Simulation summary

The H_i defect in zinc blende ZnSe (charge -1, atom: Se with 4 Zn at 2.42 to 2.90 Å, 4.7 Å from the defect) was studied in DFT-r2SCAN, where its ground-state partial charge on selenium from Bader analysis equals -0.80 e and its Δq_Bader(Se) relative to the pristine bulk equals 0.00 e.